Computed values

Task: estimate the HSE06+D3 result for delafossite TaAgN<sub>2</sub> in R-3m.
Answer: E<sub>f</sub> -0.5 eV atom⁻¹

Task: estimate the DFT-HSE06 result for LaSnSbO6 in P312.
Answer: average volume per atom 14 A^3/atom

Q: What does r2SCAN+rVV10 give for BaNaOI in P4/nmm (remark: without LO-TO splitting)?
A: The ω<sub>max</sub>(Γ) is 327 cm⁻¹.

Q: What does DFT-r2SCAN give for the molybdenum technetium germanide MoTc<sub>2</sub>Ge in P4<sub>2</sub>/mmc?
A: The theoretical density is 10.45 g/cm³, the E<sub>coh</sub> per atom is 5.52 eV atom⁻¹ and the N(E<sub>F</sub>) is 0.897 per eV per atom.

Q: What does DFT-HSE06 give for the mercury chromium oxide Hg<sub>2</sub>CrO<sub>4</sub> in P2/c?
A: The calculated bandgap energy is 1.9 eV.

Task: estimate the r2SCAN+rVV10 result for the silver sulfide Ag<sub>2</sub>S in Cmcm.
Answer: E<sub>f</sub> -0.1 eV atom⁻¹
As measured, Ag2S (P21/c) has a formation enthalpy of -32.6 kJ/mol.

Q: What does r2SCAN+D4 give for GaLaGeI in R-3m?
A: The formation energy ΔE<sub>cp</sub> relative to the most competing phases is 22 meV atom⁻¹.

Q: What does DFT-r2SCAN give for the rubidium thallium chromium oxide RbTl<sub>2</sub>Cr<sub>3</sub>O<sub>12</sub> in C2/m?
A: The calculated bandgap energy is 2.3 eV.